First-principles data

- Rh-site vacancy at the Al-terminated surface of the CsCl-type RhAl(111) slab, most stable bulk-truncated termination: RPBE (remark: not checked against measurements; this ideal face wouldn't be stable in equilibrium) ΔE<sub>f</sub>^eff vs. stoichiometric bulk at 300 °C 0.56 eV
- cubic BAs, P<sub>B</sub>, +2 charge state, 1 × 10²⁰ defects per cm³, excluding phonon scattering by free carriers: r²SCAN + T-matrix and Boltzmann transport (remark: this method missed its lab check on dopants that give free carriers) lattice thermal conductivity at room temperature with defect scattering from the mass difference only 751 W/m·K, κ<sub>lat</sub> at room temperature with the defect modeled as a pure force-constant perturbation 318 W/m·K
- amorphous InGaZnO<sub>4</sub>, 96 O atoms, melt-quench model no. 2, without defects: HSE06 on r²SCAN geometries (remark: such values missed their lab check; a learned potential made the glass) absolute oxygen-17 quadrupolar coupling C_Q averaged over all oxygen atoms 3.82 MHz, ⟨abs(C_Q)⟩ of ¹⁷O over the 50 sites with 3 metal–O bonds each 4.89 MHz, ⟨abs(C_Q)⟩ of ¹⁷O over the 45 sites with 4 metal–O bonds each 2.67 MHz
- InP in F-43m, no. 216, ordered alloy with S substituting for 1 of 8 P atoms, cell formula In<sub>8</sub>P<sub>7</sub>S, SG F-43m, charge 0, shear plane (111), shear direction [11-2], other σ<sub>ij</sub> = 0: RPBE true stress in shear at 42% strain 3.09 GPa, true stress in shear at 45.5% strain 3.07 GPa, true stress in shear at 47.2% strain 3.06 GPa, true stress in shear at 49% strain 2.90 GPa
- 4H-SiC in P6<sub>3</sub>mc, no. 186, Mn<sub>Si</sub>, most favourable atomic arrangement for each defect charge: HSE06 hybrid DFT (remark: not checked against measurements) formation energy change ΔE<sub>form</sub> of the defect in charge state 0 for a -1.5% hydrostatic change in cell volume 70 meV, formation energy change ΔE<sub>form</sub> of the defect in charge state 0 for a +1.5% hydrostatic change in cell volume -71 meV, E<sub>form</sub>(ε<sub>biax</sub> = -2%) − E<sub>form</sub>(ε<sub>biax</sub> = 0), (001) plane, q = 0 7 meV, E<sub>form</sub>(ε<sub>biax</sub> = +2%) − E<sub>form</sub>(ε<sub>biax</sub> = 0), (001) plane, q = 0 -60 meV, strain-induced shift in formation energy for charge state q = 0, uniaxial stress along [100], ε = -1% 1 meV, strain-induced shift in formation energy for charge state q = 0, uniaxial stress along [100], ε = +1% -12 meV
- polar orthorhombic (Pca21) ZrO2 with Ba on 3.12% of the cation sites and compensating vacancies on 1.56% of the O sites, clamped to the polar phase's (111) plane at -1% biaxial strain, in its own lowest orientation, one quasi-random Zr31BaO63 cell: DFT-LDA (remark: not checked against measurements) calculated bandgap energy (counting any defect levels) 3.7 eV
- Pca2_1 HfO<sub>2</sub> (011) slab in vacuum (8 cation layers), polar axis along c, 1×2 cell, OH⁻ added to the positive face and H⁺ to the negative face, 3 of each per 74 Å² cell: r²SCAN+rVV10 (remark: not checked against measurements; it may have no barrier to the lower form; only metastable) bulk-referenced out-of-plane strain between cation planes 7 and 8 (labeled from the face with positive bound polarization charge) -6.2 %
- α-cristobalite SiO2(101) with 4.9 single silanols per nm², gain peak (mostly the symmetric C-H stretch of CH3 bonded to N; the lower in wavenumber of 2 such) in the infrared difference spectrum (after less before, reacting groups only, field normal to the surface, 20 cm-1 line width) of the step O-H* + SiMe2(NMe2)2 → O-SiMe(NMe2)2* + CH4, 1.6 nm² cell: r²SCAN+rVV10 (remark: such values missed their lab check in r2SCAN+rVV10; the product may have lower forms) harmonic normal-mode frequency 2949 cm-1
- H interstitial in amorphous In-Ga-Zn-O (In:Ga:Zn = 2:2:1), structure 6, 168 atoms per cell: HSE06 (relaxed in HSE06) + transition-state theory with r²SCAN prefactors (remark: a learned potential made the glass; the activation energy is too high, to judge by measurements; corrected for the glass's own relaxation) log₁₀(D / cm² s⁻¹) in charge state +1 at 100 °C -18.6, log₁₀(D / cm² s⁻¹) in charge state +1 at 200 °C -14.9, log₁₀(D / cm² s⁻¹) in charge state +1 at 300 °C -12.6, log₁₀(D / cm² s⁻¹) in charge state +1 at 400 °C -10.9
- antipolar orthorhombic (Pbca) ZrO2 with La on 6.25% of the cation sites and Nb on 6.25% of the cation sites, stress-free, one quasi-random Zr28La2Nb2O64 cell: r2SCAN meta-GGA (remark: not checked against measurements) energy relative to the polar orthorhombic Pca2_1 phase -7.9 meV per formula unit
- Ni substituting for Co at the Σ11 (113)[1-10] symmetric tilt grain boundary in fluorite CoSi2, 2.13 solute atoms per nm²: PBEsol + Landauer transport (remark: the same calculation in r2SCAN missed its lab check on pure metals' clean boundaries; the solute hardly binds there; the solute's site lies off the boundary plane; may not be converged) Δγ<sub>GB</sub> (specific resistance change from the clean GB) 0.19 fΩ m², area-normalized resistance 2.07 fΩ m², mean electron reflection probability 62.6 %, G/A (Landauer) 0.3030 ×10¹⁵ S/m²
- (001)-oriented polar orthorhombic HfO<sub>2</sub> (space group Pca2_1) between short-circuited (111)-oriented silver electrodes, single-domain film of 8 cation layers, sharp interfaces, fcc Ag electrodes strained to the film lattice, P relative to cubic fluorite: HSE06 band edges on the r²SCAN+rVV10 line-up (remark: this method missed its lab check) electron Schottky barrier height with polarization pointing away from the interface 3.04 eV, n-type Schottky barrier with polarisation pointing towards the interface 2.70 eV, p-type SBH (polarization away from the interface) 3.08 eV, hole Schottky barrier height with polarization pointing toward the interface 3.43 eV
- dangling orbital on arsenic back-bonded to two Ga atoms close to where Al<sub>2</sub>O<sub>3</sub> meets the As-terminated (001) face of GaAs, 0.7 Å into the GaAs from interface 1, the upper As-terminated (001) face of GaAs against Al2O3, total charge 0, reaction: As-H → bare As + H in a nearby bond: r2SCAN meta-GGA (remark: one path at one site in one model; the bonds that change differ from those named; only H's modes are counted; not checked against measurements) vibrational zero-point term in the forward activation barrier for ¹H -0.093 eV, zero-point correction to the forward migration or reaction barrier for ²H -0.066 eV, zero-point correction to the reverse barrier with hydrogen -0.097 eV, change in reverse barrier height due to zero-point energy, D case -0.068 eV, zero-point energy of the products minus that of the reactants, with hydrogen 0.004 eV, zero-point vibrational energy (ZPVE) correction to the energy of reaction, deuterium case 0.003 eV
- a free-standing (100) film of 6 cation layers cut from antipolar orthorhombic (Pbca) ZrO2, indexed on a 10.1 × 5.3 × 5.1 Å cell, with 3 H2O taken up on each face per 27 Å² cell: r²SCAN+rVV10 (remark: the same calculation in HSE06 missed its lab check; some molecules are loosely bound and turn easily; sensitive to the arrangement of H; the k-mesh can miss a band edge) bulk-referenced ionization potential (average of the two surfaces) 6.49 eV
- ZrN in Fm-3m, Mg on Zr's site at the coherent twin boundary through the cations on (111): r2SCAN meta-GGA Bader charge on Mg at the site closest to the fault plane 1.72 e, d<sub>NN</sub>(Mg), site closest to fault plane 2.343 Å, Bader charge on Mg in the bulk-like region far from the fault 1.73 e, nearest-neighbor distance of Mg far from the fault 2.261 Å, relaxation volume far from the fault -2.9 Å^3
- the aqueous equilibrium [Au(NH3)2(H2O)2]³⁺ ⇌ [Au(NH3)2(OH)(H2O)]²⁺ + H⁺: DLPNO-CCSD(T)/CBS//B3LYP-D4 plus ωB97M-V/SMD solvation with no outer waters and a literature proton hydration energy (remark: the same calculation in ωB97M-V/SMD missed its lab check; the method's mean absolute error on like measurements is 4.4 log units) acid ionization constant (pK_a) at 25 °C -12.6
- reaction Cu(hfac)(vtms)(g) + 3/2 [AlI3]2(g) + 7/2 H2(g) → CuAl2(s) + Al(hfac)I2(g) + vtms(g) + 7 HI(g), hfac: hexafluoroacetylacetonate, vtms: vinyltrimethylsilane, SiC5H12: rev-vdW-DF2 (remark: this method missed its lab check, putting depositions too far uphill) ΔE<sub>elec</sub> of reaction 5.48 eV, ΔG<sub>rxn</sub> (200 °C, each gas at 1 bar) 3.00 eV, ΔG<sub>rxn</sub> (300 °C, each gas at 1 bar) 2.53 eV, ΔG<sub>rxn</sub> (400 °C, each gas at 1 bar) 2.08 eV
- the gas-phase reaction PH2Me → PH + CH4: r²SCAN-D4//PBE0-D3(BJ) (remark: not checked against measurements) reaction enthalpy at 298 K 176.2 kJ/mol
- gas-phase ion-pair formation e⁻ + 2-C4F8 → CF3CFCF⁺ (rearranged) + CF3⁻ + e⁻, parent molecule: (E)-octafluoro-2-butene: r²SCAN-D4//ωB97X-D3(BJ) (remark: not checked against measurements) thermodynamic threshold energy at 0 K 9.87 eV
- interstitial S inside the layer in free-standing monolayer MoS2 (2H) under 2% biaxial compression: HSE06 hybrid DFT (remark: the same atoms are lower as another defect; such values missed their lab check) trap level E<sub>t</sub> − E<sub>v</sub> (0/-) 2.09 eV, trap depth E<sub>c</sub> − E<sub>t</sub> (0/-) 0.41 eV, (0/-1) transition level referenced to vacuum -4.19 eV
- initially clean Ir(111) after adsorption of 7.9 Cl atoms per nm², removal of one surface atom as IrCl3(g), surface area of 0.76 nm² per cell: RPBE//r²SCAN+rVV10 (remark: not checked against measurements; an upper bound) E<sub>removal</sub> (easiest site found, any ligands from the surface) 3.74 eV
- monoclinic Ga<sub>2</sub>O<sub>3</sub>, Ta<sub>Ga</sub>, most favourable atomic arrangement for each defect charge: r2SCAN meta-GGA (remark: not checked against measurements) Ω<sub>rel</sub> for q = +2 with E<sub>F</sub> at the valence-band maximum 5.8 Å^3, defect relaxation volume in charge state +2 at E<sub>F</sub> = E<sub>CBM</sub> 20.2 Å^3, formation energy shift per percent of tensile biaxial (001) strain, q = +2, at E<sub>F</sub> = E<sub>V</sub> -72 meV/%, formation energy change per unit tensile strain under [100] uniaxial stress, q = +2, E<sub>F</sub> at the valence band maximum 8 meV/%
- MoF<sub>6</sub> on a (2×2)-O overlayer at hcp hollows on Ru(0001), θ_O = 1/4 ML, molecularly adsorbed at 0.99 per nm²: r²SCAN+rVV10 (remark: partly dissociated, with a bond stretched by over 18%) shortest bond from adsorbate F to surface Ru 2.10 Å, shortest bond from adsorbate Mo to surface O 2.12 Å, largest-magnitude change in Mo-F bond length on adsorption (signed) 0.347 Å
- Si(100)-(2×1), with one NH2 and one H on each dimer, and every NH2 on the same side of the row, N atom (in C9H24HfN3; bonded to 2 C and Hf; one of 3 alike) of the adsorbed product of the step N-H* + Hf(NEtMe)4 → N-Hf(NEtMe)3* + HNEtMe, coverage 0.85 per nm²: HSE06 ΔSCF on r²SCAN+rVV10 geometries (remark: not checked against measurements; the product may have lower forms) binding-energy offset of the N 1s photoemission line from that of N bonded to one Hf and 2 C in Hf(NMeEt)4 gas -1.33 eV
- aqueous HO<sub>2</sub>⁻ etch step that breaks the Si-O bond of the SiO<sub>2</sub> model cluster Si(OSiH<sub>3</sub>)<sub>3</sub>-OH but not the etchant's O-O bond, 1 M etchant, 3 more waters treated explicitly, associative channel: LC-ωPBE-D3(BJ)/SMD//B3LYP-D4 (remark: this method missed its lab check) overall free-energy barrier ΔG‡ (25 °C, largest climb from the reactants or any earlier minimum) 77.0 kJ/mol, log10 of the Eyring rate constant per bond (s⁻¹) at 25 °C and 1 M etchant -0.7
- SiHF<sub>3</sub>* → SiF<sub>3</sub>* + H* step on ruthenium/silicon-terminated CsCl-type RuSi(110): r²SCAN+rVV10//rev-vdW-DF2 (remark: the same calculation in rev-vdW-DF2 missed its lab check; the path may rise further; it probably has a faster way to split; only an estimate, as no saddle converged) E<sub>TS</sub> − E(gas-phase reactant) -0.21 eV
- Si on an outer site of N in free-standing monolayer MoSi2N4: rev-vdW-DF2 (remark: depends on the cell's size; not checked against measurements) formation energy when neutral (from diamond-structure Si and N2 gas) 5.03 eV
- gas-phase ion-pair formation e⁻ + SiMe2(CF3) → SiMe(CF3)⁻ + CH3⁺ + e⁻: CCSD(T)//ωB97X-D3(BJ) (remark: not checked against measurements) thermodynamic threshold energy at 0 K 11.10 eV
- bare C54-TiSi2(001), reaction MoCl5 → MoCl4* + Cl* at a full inhibitor layer of aniline (bound by aniline → C6H6N* + H*; 4.5 per nm²), less one molecule per cell,, 1.57 nm² cell, gas at 10 Pa: transition-state theory on rev-vdW-DF2//r²SCAN+rVV10 (remark: not checked against measurements; from a constrained structure, not a true saddle; its electronic state is in doubt; the inhibitors move aside, over an unknown barrier; the product can fall back, so it assumes a further step that takes 1 s; the slab has a lower form; with estimated vibrations) lg(r<sub>net</sub> / s⁻¹) per site, competing pathways excluded, T = 250 °C 4.0, lg(r<sub>net</sub> / s⁻¹) per site, competing pathways excluded, T = 400 °C 2.2, lg(r<sub>net</sub> / s⁻¹) per site, competing pathways excluded, T = 550 °C -0.6
- elementary step CH<sub>3</sub>C(N)NC(CH<sub>2</sub>)CH<sub>2</sub>* + * → CH<sub>2</sub>C(CH<sub>2</sub>)N* + CH<sub>3</sub>CN* on Cu(111): RPBE//rev-vdW-DF2 E<sub>a</sub> from the adsorbed reactant 1.32 eV
- gas-phase formation of Hf(CH<sub>3</sub>O)I<sub>3</sub> and HI from HfI<sub>4</sub> and CH<sub>3</sub>OH by protonolysis: transition-state theory with Eckart tunneling on CCSD(T)//ωB97X-D3(BJ) (remark: the same calculation in ωB97M-V missed its lab check on rates; its basis overbinds saddles with such heavy atoms, so the barrier is probably too low) log10 of the high-pressure-limit rate constant (cm³ molecule⁻¹ s⁻¹) at 100 °C -14.2, log10 of the high-pressure-limit rate constant (cm³ molecule⁻¹ s⁻¹) at 200 °C -14.1, log10 of the high-pressure-limit rate constant (cm³ molecule⁻¹ s⁻¹) at 300 °C -14.0, log10 of the high-pressure-limit rate constant (cm³ molecule⁻¹ s⁻¹) at 400 °C -13.8
- Ta2Si in I4/mcm: LAK (remark: not checked against measurements) Fermi surface area (both spin channels included) 19.0 Å⁻², mean Fermi velocity v<sub>F</sub> 4.86 ×10⁵ m/s, g(E<sub>F</sub>), electronic density of states per atom at the Fermi level 0.443 states/(eV atom)